At the DFT-LDA level, a neutral Ir-on-Y antisite in C15 YIr2 [Fd-3m] (24-atom cell, Ir-rich) (remark: doubtful: it includes the strain energy of another functional's geometry) shows a formation energy of 1.95 eV.

According to DFT (PBEsol), monoclinic HfTiV2Si8 [Cm] has a calculated band gap of 0.00 eV.

According to DFT (PBE), rutile hafnia [P4_2/mnm] has a maximum zone-centre vibrational frequency of the computational cell of 777.2 1/cm.

According to SCAN, tetragonal sodium iron arsenide [P4/nmm] has a DOS within ~0.4 eV of E_F of 0.531 states/eV per atom.

At the DFT (PBE) level, a (001) film of PtAl (about 10 Å thick, with Ga for the outermost Al) shows a work function Φ of 4.57 eV.

At the DFT (PBE) level, chalcostibite copper antimony disulfide shows a calculated direct band gap of 0.846 eV. When it is measured, the smallest direct gap is 1.6 eV (300 K, optical absorption).

According to DFT-LDA, orthorhombic Sn2SiGeO8 [Immm] (remark: doubtful: it includes the strain energy of another functional's geometry) has an enthalpy of mixing ΔH_mix from the Cmmm end members SnGeO4 and SnSiO4 of 2.762 meV/atom.

At the DFT (PBEsol) level, rhombohedral Ti2Ta3Nb2C7 [R3m] shows an a of 3.119 angstrom and a c lattice constant of 53.33 angstrom.